First-principles data

| compound | symmetry | case | functional | minimum optical phonon frequency ω_min at the Γ point (imaginary modes negative) [cm-1] |
|---|---|---|---|---|
| Ti5Rh3 | P4/mmm | - | PET-OMat-S (machine-learned potential) | 79.42 |
| V₃N | P6₃22, hexagonal | constrained to the Fe₃N lattice | HSE | -71.63 |
| BaAu | P63/mmc | - | HSE03 | 44.71 |
| Ca₂La₄Sn₂AsN | I4/mmm, tetragonal | - | r²SCAN | -36.17 |